First-principles data

ordered W<sub>0.5</sub>Mo<sub>0.5</sub>C (Amm2, #38) was studied in DFT (LDA), where its DOS within ~0.2 eV of E<sub>F</sub> equals 0.194 states/eV per atom.

Sc<sub>2</sub>Ru<sub>2</sub>Al intermetallic (Immm, #71) (-0.8% biaxial strain in the (001) plane) was studied in DFT-PBEsol (remark: without LO-TO splitting), where its ω<sub>max</sub>(Γ) equals 386 cm-1.

Fr3CsPt2H4 (Amm2) (+1.5% biaxial strain in the (100) plane) was studied in r²SCAN+SOC, where its strain-induced change in total energy equals 1.286 meV/atom and its average in-plane stress (tensile positive) equals 0.479 GPa.

Ti<sub>5</sub>Co intermetallic (P4/mmm, #123) was studied in AM05, where its cell volume per atom equals 15.2 Å³ per atom.

PbSi<sub>2</sub>CGe<sub>2</sub> (P3m1, #156) was studied in PBEsol+D3(BJ), where its enthalpy of formation equals 0.42 eV per atom.

Within HISS, CrB-type VB (Cmcm, #63) (-2.4% uniaxial strain along [010], other dimensions held) is found to have a frequency of the lowest Γ-point optical mode (negative values denote imaginary frequencies) of 248.3 cm-1.

Within DFT-r2SCAN, NiAu<sub>2</sub> intermetallic (I4/mmm, #139) is found to have a frequency of the lowest Γ-point optical mode (negative values denote imaginary frequencies) of 82.66 cm-1.

Within DFT-r2SCAN, NbRuZn<sub>2</sub> intermetallic (P4/mmm, #123) is found to have an in-plane ρ<sub>0</sub> × λ (⊥ c) of 6.239 10⁻¹⁶ Ω m² and a (ρλ)_c of 12.30 10⁻¹⁶ Ω m².

Sb<sub>3</sub>GaN<sub>4</sub> (P3m1, #156) was studied in HISS, where its theoretical bandgap energy equals 0.00 eV.

Within HISS, the lanthanum gallium selenide LaGaSe<sub>2</sub> (Pmn2<sub>1</sub>, #31) is found to have a cell volume per atom of 24.9 Å³ per atom.

Within PET-OMAD-S+D3(BJ) (machine-learned potential), Sc<sub>2</sub>SSe<sub>2</sub> (R-3m, #166) is found to have a frequency of the lowest Γ-point optical mode (negative values denote imaginary frequencies) of 80.46 cm-1.

Within DFT (LDA), the tantalum ruthenium arsenide TaRuAs (F-43m, #216) is found to have an effective mass of electrons of 0.29 m₀.